{"formula": "reaction Hf(NH2)CpCl2* → Hf(HCl)Cp(NH)Cl* on Hf/N-terminated HfN(100)", "xc": "rev-vdW-DF2", "remark": "this method missed its lab check; probably too high; no saddle, and the path may rise further; the top lies below the separated reactants or products", "proposed-path barrier height above the adsorbed initial state [eV]": 2.72}
{"formula": "the reaction SiI2N(CH3)2* → SiIN(CH3)2* + I* on Si-terminated ZrSi2(021) (axes c < a < b)", "xc": "RPBE//rev-vdW-DF2", "remark": "no saddle was found on the path; the top lies below the separated reactants or products", "proposed-path barrier height above the adsorbed initial state [eV]": -0.26}
{"formula": "the reaction IrCp(CO)2* → Ir(CO)2* + (Cp)* on Ir(111) precovered with 5.6 NH per nm²", "case": "1.61 nm² cell", "xc": "r²SCAN+rVV10//rev-vdW-DF2", "remark": "the same calculation in rev-vdW-DF2 missed its lab check on clean surfaces' barriers; the layer rearranges into a lower form than its reference; the layer has a lower arrangement that the search missed; the barrier may be too high, as the path starts above the reactants' lowest state; counts from the reactant's rearranged layer; the top may be too high, as its layer is in a higher form than the reactant's; the search may have missed a lower arrangement of the layer; no saddle was found on the path", "proposed-path barrier height above the adsorbed initial state [eV]": 2.94}
{"formula": "HCOOH* → CHOH* + O* on Mo(110) precovered with 7.1 CO/nm²", "case": "slab area 1.12 × 10⁻¹⁴ cm² per cell", "xc": "optB88-vdW//rev-vdW-DF2", "remark": "the same calculation in rev-vdW-DF2 missed its lab check on clean surfaces' barriers; the barrier may be far too high, as the top wasn't joined to the reactant; no saddle, as the path falls straight to the products", "proposed-path barrier height above the adsorbed initial state [eV]": 0.24, "peak energy of the proposed pathway relative to the adsorbed products at infinite separation [eV]": 1.22}
{"formula": "breakdown of RhCl(PF3)2 already adsorbed on rhodium (211) into RhCl(PF3)* and PF3*", "xc": "r²SCAN+rVV10//rev-vdW-DF2", "remark": "the same calculation in rev-vdW-DF2 missed its lab check; a bond is so stretched that an adsorbate may be little more than its pieces; it probably has a faster way to split; no saddle, as the path falls straight to the products; the slab's lower magnetic state isn't used", "proposed-path barrier height above the adsorbed initial state [eV]": 0.14}
{"formula": "surface reaction SiH2I2_ad → SiHI2_ad + H_ad on Si-terminated NbSi2(10-12) in the presence of 6.5 coadsorbed Br per nm²", "case": "slab area 1.53 × 10⁻¹⁴ cm² per cell", "xc": "RPBE//rev-vdW-DF2", "remark": "the surface itself rearranges; the layer rearranges into a higher form than its reference, and a lower one may exist; the barrier may be far too high, as the top wasn't joined to the reactant; no saddle, as the path falls straight to the products; the reactant is unbound in this method, so this means little", "proposed-path barrier height above the adsorbed initial state [eV]": 2.21}
{"formula": "reaction Co(tmeda)Cl2* → Co(tmeda)Cl* + Cl* on Co(0001)", "case": "tmeda: tetramethylethylenediamine", "xc": "rev-vdW-DF2", "remark": "this method missed its lab check; a bond is so stretched that an adsorbate may be little more than its pieces; the path may not begin at the reactant's pose; it probably has a faster way to split; no saddle was found on the path; further bonds break past the saddle", "proposed-path barrier height above the adsorbed initial state [eV]": 0.10}
{"formula": "dissociation of adsorbed SiH4 into adsorbed SiH3 and H on Si-precovered Ru(10-15) (5.9 Si atoms per nm²)", "case": "slab area 1.35 × 10⁻¹⁴ cm² per cell", "xc": "RPBE//rev-vdW-DF2", "remark": "it may split as it lands; no saddle was found on the path", "proposed-path barrier height above the adsorbed initial state [eV]": 0.00}
{"formula": "reaction AlH2(acac)* → AlH2* + acac* on Al/Cu-terminated η2-CuAl(001) (axes b < c < a)", "case": "acac: acetylacetonate", "xc": "optB88-vdW//rev-vdW-DF2", "remark": "the same calculation in rev-vdW-DF2 missed its lab check; no saddle was found on the path", "proposed-path barrier height above the adsorbed initial state [eV]": 1.44, "apparent barrier along the proposed path, referenced to the gas-phase reactant [eV]": -1.45}
{"formula": "the reaction Co(CH2CHCH2)(CO)3* → Co(CH2CHCH2)(CO)2* + CO* on Si-terminated CoSi2(111) precovered with 8.1 Cl per nm²", "case": "1.49 nm² cell", "xc": "rev-vdW-DF2", "remark": "this method missed its lab check on clean surfaces' barriers; the surface itself rearranges; the layer rearranges into a higher form than its reference, and a lower one may exist; the barrier may be far too high, as the top wasn't joined to the reactant; no saddle, as the path falls straight to the products", "proposed-path barrier height above the adsorbed initial state [eV]": 0.53}
{"formula": "the reaction Al(C2H5)2(Cp)* → Al(C2H5)2* + (Cp)* on Al/Ni-terminated NiAl(110)", "xc": "rev-vdW-DF2", "remark": "this method missed its lab check; an adsorbate's ring lies on the surface, and has nearly left its metal; no saddle was found on the path", "proposed-path barrier height above the adsorbed initial state [eV]": 0.12}
{"formula": "the reaction AlCl3* → AlCl2* + Cl* on Al-terminated Al3Ta(110) precovered with 8.6 CH3 per nm²", "case": "1.4 nm² cell", "xc": "rev-vdW-DF2", "remark": "this method missed its lab check on clean surfaces' barriers; an adsorbed state may be short-lived; the layer has a lower arrangement that the search missed; no saddle was found on the path", "proposed-path barrier height above the adsorbed initial state [eV]": 1.77}
{"formula": "surface decomposition of SiH3I* to SiH2I* + H* on the Si termination of Mo5Si3(110)", "xc": "optB88-vdW//rev-vdW-DF2", "remark": "the same calculation in rev-vdW-DF2 missed its lab check; it probably has a faster way to split; no saddle, as the path falls straight to the products", "proposed-path barrier height above the adsorbed initial state [eV]": 0.12, "apparent barrier along the proposed path, referenced to the gas-phase reactant [eV]": -1.18}
{"formula": "SiBr3N(CH3)2* → SiBr2N(CH3)2* + Br* on the Si/Ti-terminated C54-TiSi2(131) surface (lattice parameters a < b < c)", "xc": "RPBE//rev-vdW-DF2", "remark": "no saddle was found on the path", "proposed-path barrier height above the adsorbed initial state [eV]": 0.37, "apparent barrier along the proposed path, referenced to the gas-phase reactant [eV]": 0.33}
{"formula": "decomposition of adsorbed Mo(PF3)2 to adsorbed Mo(PF3) and PF3 over the Mo/N-terminated (001) surface of β-Mo2N", "xc": "RPBE//rev-vdW-DF2", "remark": "the barrier may be far too high, as the path may not begin at the reactant's lowest pose; no saddle, as the path falls straight to the products", "proposed-path barrier height above the adsorbed initial state [eV]": 0.59}
{"formula": "loss of one H atom from adsorbed BHF2 to the Pt(111) surface, leaving BF2* and H*", "xc": "r²SCAN+rVV10//rev-vdW-DF2", "remark": "the same calculation in rev-vdW-DF2 missed its lab check; no saddle was found on the path; the top lies below the separated reactants or products", "proposed-path barrier height above the adsorbed initial state [eV]": -0.07, "apparent barrier along the proposed path, referenced to the gas-phase reactant [eV]": -0.22}